compound  space group  case  theory  remark  result
C3 Hf4 N1(11-20) surface  R-3m, No. 166  4.9 Å film  PBE  -  density of states within about 0.2 eV of the Fermi level 0.467 states/eV per atom
As1 P1 Ta2(100) surface  Imm2, No. 44  8.4 Å film  PBEsol  -  density of states within about 0.2 eV of the Fermi level 0.559 states/eV per atom
TiCu  P4/mmm  (110) surface, 7.4 Å film  PBE  -  density of states within about 0.2 eV of the Fermi level 1.513 states/eV per atom
Au (gold)  -  (111) thin film, about 7 Å thick  PBE  -  density of states within about 0.2 eV of the Fermi level 0.327 states/eV per atom
corundum divanadium trioxide  R-3c, No. 167  -  PBE  doubtful  density of states within about 0.2 eV of the Fermi level 0.262 states/eV per atom; spin polarisation near the Fermi level 36.81 %
Rh5 Ru1  C2/m, No. 12  -  PBEsol  -  density of states within about 0.2 eV of the Fermi level 1.117 states/eV per atom
F1 Nb1 Sb1  R3m, No. 160  -  PBEsol  -  density of states within about 0.2 eV of the Fermi level 0.433 states/eV per atom; mean Fermi velocity 4.943 10⁵ m/s
C1 Hf1 Zr1(100) surface  Pmn2₁, No. 31  5.0 Å film  PBEsol  -  density of states within about 0.2 eV of the Fermi level 0.750 states/eV per atom
Hf3 Se8 V1  C2/m, No. 12  two-dimensional (2D) nanosheet, 2 layers  PBE+D3(BJ)  doubtful  density of states within about 0.2 eV of the Fermi level 0.487 states/eV per atom
Co1 Ni1 Si4(11-20) surface  R-3m, No. 166  3.8 Å film  r²SCAN  -  density of states within about 0.2 eV of the Fermi level 0.443 states/eV per atom
Pt1 Te1  -  (10-10) thin film, about 7 Å thick, with Se for the outermost Te  SCAN  -  density of states within about 0.2 eV of the Fermi level 0.628 states/eV per atom
Ge1 Pd2 Si1(100) surface  Pmn2₁, No. 31  5.2 Å film  LDA  -  density of states within about 0.2 eV of the Fermi level 0.371 states/eV per atom
Ag1 Co1(11-20) surface  R-3m, No. 166  4.0 Å film  PBE  -  density of states within about 0.2 eV of the Fermi level 1.046 states/eV per atom; spin polarisation near the Fermi level -69.84 %; largest spin moment on one atom 1.986 μB
C1 Ge3(11-20) surface  P3m1, No. 156  5.4 Å film  PBE  -  density of states within about 0.2 eV of the Fermi level 0.262 states/eV per atom
Mo1 Si4 W1(010) surface  Pmmn, No. 59  11.8 Å film  PBE  -  density of states within about 0.2 eV of the Fermi level 0.424 states/eV per atom
rock salt titanium(III) nitride(001) surface  -  6.4 Å film  PBEsol  -  density of states within about 0.2 eV of the Fermi level 0.410 states/eV per atom
BiAs (bismuth arsenide)  -  (100) thin film, about 11 Å thick, with Sb for the outermost As  PBEsol  doubtful  density of states within about 0.2 eV of the Fermi level 0.124 states/eV per atom
Fe2 Ni1(100) surface  C2/m, No. 12  12.3 Å film  r²SCAN  -  density of states within about 0.2 eV of the Fermi level 0.685 states/eV per atom; spin polarisation near the Fermi level -59.80 %; largest spin moment on one atom 3.048 μB
Li3Au  Fm-3m  (110) surface, 8.8 Å film  PBEsol  -  density of states within about 0.2 eV of the Fermi level 0.390 states/eV per atom
D022 ZrAl3  I4/mmm  -  PBEsol  -  density of states within about 0.2 eV of the Fermi level 0.347 states/eV per atom; mean Fermi velocity 5.886 10⁵ m/s
β-elemental tin(100) surface  -  11.9 Å film  PBE  doubtful  density of states within about 0.2 eV of the Fermi level 0.550 states/eV per atom
TiS2  P-3m1  sheet, 5 layers  LDA  -  density of states within about 0.2 eV of the Fermi level 0.209 states/eV per atom
PdTe₂ (palladium ditelluride)  -  (10-10) thin film, about 10 Å thick, with Se for the outermost Te  r²SCAN  -  density of states within about 0.2 eV of the Fermi level 0.373 states/eV per atom
Ni2AsBi  P-6m2  (11-20) surface, 3.8 Å film  PBE  -  density of states within about 0.2 eV of the Fermi level 0.585 states/eV per atom
Ga (elemental gallium)  Cmce, No. 64  (010) surface plane, 19.1 Å film  LDA  -  density of states within about 0.2 eV of the Fermi level 0.438 states/eV per atom
Sc1 Si2 V1  Pmc2₁, No. 26  -  PBEsol  -  density of states within about 0.2 eV of the Fermi level 0.347 states/eV per atom
Pt4 S3 Se4 Te1  Pm, No. 6  two-dimensional (2D) nanosheet, 2 layers  LDA  doubtful  density of states within about 0.2 eV of the Fermi level 0.173 states/eV per atom
Cu2Al3  -  (010) film, about 9 Å thick ({331} on the underlying cubic axes)  PBEsol  -  density of states within about 0.2 eV of the Fermi level 0.364 states/eV per atom
Co1 Mn1(11-20) surface  P-6m2, No. 187  6.1 Å film  r²SCAN  doubtful  density of states within about 0.2 eV of the Fermi level 1.747 states/eV per atom
Mo2 Ta2 W1(010) surface  Fmmm, No. 69  6.8 Å film  PBEsol  -  density of states within about 0.2 eV of the Fermi level 0.967 states/eV per atom
NbWS2Te2  Cm  sheet, 1 layer  r2SCAN+D3(BJ)  -  density of states within about 0.2 eV of the Fermi level 0.585 states/eV per atom
C11b Ti₂Pd(100) surface  -  4.6 Å film  AM05  -  density of states within about 0.2 eV of the Fermi level 1.583 states/eV per atom